First-principles data

Formula & Symmetry & Case & Method & Remark & Change in work function (Φ − Φ$_{clean}$) [eV] \\
\hline
W & Im-3m & solute Mo on the (110) surface, unreconstructed, with the step along [1-11], on the vicinal (5 4 -1) surface with terraces 11.6 Å wide, one Mo per 8.2 Å of step, with Mo attached to the step as an adatom & DFT-PBEsol & converged only to about 0.04 eV & -0.17 \\
Cu & Fm$\bar{3}$m, #225 & solute Ge on the (111) surface, unreconstructed, with the A step (close-packed, with a square microfacet), on the vicinal (557) surface with terraces 12.4 Å wide, one Ge per 7.6 Å of step, with Ge in place of a step-edge Cu atom & DFT-PBEsol & converged only to about 0.04 eV & 0.09 \\